We ran r²SCAN on an O atom (bonded to 2 Ga and 1 Zn; 3.24 Å from the defect) at interstitial H (charge +1; as a hydroxyl; nearest metals Ga at 2.4 Å, In at 2.6 Å, Zn at 2.8 Å, Ga at 3.2 Å and Zn at 3.3 Å) in InGaZnO4 (amorphous, low density, 4.75 g/cm³) (remark: not checked against measurements; a learned potential made the glass; without the cell's charged background, about 0.2 eV higher per unit of positive charge; with the core hole its sign may differ) and found that its initial-state O 1s binding-energy shift (relative to its element's mean in the defect-free film) is -0.44 eV and its initial-state O 1s binding-energy shift (relative to the same atom without the defect) is 0.32 eV.

We ran r²SCAN on an O atom (bonded to 2 In and 2 Zn; 3.68 Å from the defect) at an O vacancy holding one H (charge -1; as H on metal; the missing O was bonded to 2 In and 2 Zn; nearest metals Zn at 1.9 Å, In at 2.1 Å, In at 2.1 Å, Zn at 2.5 Å and In at 3.2 Å) in amorphous indium gallium zinc oxide with an atomic ratio of In:Ga:Zn = 5:1:6 (remark: not checked against measurements; a learned potential made the glass; it may ionize in a larger cell; metals trap two of the electrons, and in HSE06 such forms are almost never as stable as charge +1; without the cell's charged background, about 0.2 eV higher per unit of positive charge; with the core hole its sign may differ) and found that its initial-state O 1s binding-energy shift (relative to its element's mean in the defect-free film) is 0.11 eV and its initial-state O 1s binding-energy shift (relative to the same atom without the defect) is -0.04 eV.

When an O atom (bonded to 2 Ga and 1 Zn; 2.89 Å from the defect) at an O vacancy holding one H (charge +1; as H on metal; the missing O was bonded to 2 Ga and 1 Zn; nearest metals Ga at 1.8 Å, Zn at 2.3 Å, Ga at 2.3 Å, Zn at 3.1 Å and Ga at 3.1 Å) in amorphous In-Ga-Zn oxide (In:Ga:Zn = 1:3:6) is calculated with r²SCAN (remark: not checked against measurements; a learned potential made the glass; without the cell's charged background, about 0.2 eV higher per unit of positive charge; with the core hole its sign may differ), the initial-state O 1s binding-energy shift (relative to its element's mean in the defect-free film) is 0.14 eV and the initial-state O 1s binding-energy shift (relative to the same atom without the defect) is 0.10 eV.

We ran r²SCAN on an O atom (bonded to 4 In; 2.74 Å from the defect) at an O vacancy holding one H (charge -1; as H on metal; the missing O was bonded to 4 In; nearest metals In at 1.8 Å, In at 2.0 Å, In at 2.6 Å, In at 2.8 Å and In at 3.4 Å) in amorphous indium gallium zinc oxide with an atomic ratio of In:Ga:Zn = 4:1:1 (remark: not checked against measurements; a learned potential made the glass; it may ionize in a larger cell; metals trap two of the electrons, and in HSE06 such forms are almost never as stable as charge +1; without the cell's charged background, about 0.2 eV higher per unit of positive charge; with the core hole its sign may differ) and found that its initial-state O 1s binding-energy shift (relative to its element's mean in the defect-free film) is -0.18 eV and its initial-state O 1s binding-energy shift (relative to the same atom without the defect) is 0.28 eV.

We ran r²SCAN on an O atom (bonded to 1 In and 2 Zn; to 1 In and 3 Zn without the defect; 2.89 Å from the defect) at interstitial H (charge +1; as a hydroxyl; nearest metals In at 2.6 Å, In at 2.6 Å, Zn at 2.7 Å, Zn at 2.8 Å and Zn at 3.0 Å) in amorphous In-Zn oxide (In:Zn = 2:1) (remark: not checked against measurements; a learned potential made the glass; includes a lasting rearrangement of the glass; without the cell's charged background, about 0.2 eV higher per unit of positive charge; with the core hole its sign may differ) and found that its initial-state O 1s binding-energy shift (relative to its element's mean in the defect-free film) is -0.44 eV and its initial-state O 1s binding-energy shift (relative to the same atom without the defect) is -0.51 eV.

When an O atom (bonded to 3 Ga; 2.55 Å from the defect) (the lower in shift of 2 such) at an O vacancy holding one H (charge -1; as H on metal; the missing O was bonded to 3 Ga; nearest metals Ga at 1.6 Å, Ga at 1.9 Å, Ga at 2.4 Å, Ga at 3.2 Å and Ga at 3.5 Å) in amorphous Ga2O3 is calculated with r²SCAN (remark: not checked against measurements; a learned potential made the glass; metals trap two of the electrons, and in HSE06 such forms are almost never as stable as charge +1; without the cell's charged background, about 0.2 eV higher per unit of positive charge; with the core hole its sign may differ), the initial-state O 1s binding-energy shift (relative to its element's mean in the defect-free film) is 0.16 eV and the initial-state O 1s binding-energy shift (relative to the same atom without the defect) is 0.34 eV.

When an O atom (bonded to 1 In and 3 Zn; 3.78 Å from the defect) at an O vacancy holding two H (charge +2; as one H on metal and a hydroxyl; the missing O was bonded to 4 In; nearest metals In at 1.9 Å, In at 2.2 Å, In at 2.3 Å, In at 2.3 Å and Zn at 3.5 Å) in amorphous ternary oxide containing indium and zinc in a mole ratio of 1 to 1 is calculated with r²SCAN (remark: not checked against measurements; a learned potential made the glass; without the cell's charged background, about 0.2 eV higher per unit of positive charge; with the core hole its sign may differ), the initial-state O 1s binding-energy shift (relative to its element's mean in the defect-free film) is -0.16 eV and the initial-state O 1s binding-energy shift (relative to the same atom without the defect) is 0.26 eV.

We ran r²SCAN on an O atom (neighbours Ga at 1.83 Å (which has 4 O), Ga at 1.87 Å (4 O), In at 2.09 Å (5 O)) in amorphous ternary oxide containing indium and gallium in a mole ratio of 1 to 1 (defect-free, melt-quenched sample 3) (remark: not checked against measurements; a learned potential made the glass) and found that its initial-state O 1s binding-energy shift (relative to its element's mean in the defect-free film) is 0.20 eV.